First-principles data

1. ordered Na2S0.5Se0.5 [P4/mmm], (101)-oriented surface, 15.3-Å-thick slab: PBE+D3(BJ) (remark: doubtful: it includes the strain energy of another functional's geometry) specific surface energy 0.40 J m-2
2. ordered AlTe0.5Se0.5 [R3m], 2D sheet, 1-layer slab: LDA+SOC (remark: doubtful) ionization potential (IP) 5.23 eV
3. ordered In0.5Al0.5Sb [P3m1], (11-20)-oriented surface, 6.7-Å-thick slab: r2SCAN+D4 (remark: doubtful: it includes the strain energy of another functional's geometry) specific surface energy 0.57 J m-2
4. Bi3Te2Se [P3m1], S_{Se} (3-fold site), S doping level: 12.5%: PBE+D3(BJ) cell parameter a 4.349 Å, c lattice constant 23.23 Å, average bond length at the dopant site (3 nearest neighbors) 2.812 Å, lattice volume change on a per-atom basis -0.515 %
5. Ba2S3 [I41md]: DFT (PBE) volume per atom 30.0 A^3/atom
6. ZrNbCN [P4/mmm], neutral V_{Zr}, 32-atom supercell, +3.6% in-plane biaxial strain, (001)-oriented in the ordered crystal's frame: DFT (PBEsol) N(E) within ~0.4 eV of E_F 0.362 states/eV per atom
7. TiS3 [P21/m]: MACE-MPA-0+D3(BJ) (machine-learned potential) (remark: doubtful) ΔE_f -1.14 eV/atom
8. α-LiAlO2, (11-20)-oriented surface, 5.7-Å-thick slab: revPBE ionization potential (IP) 5.86 eV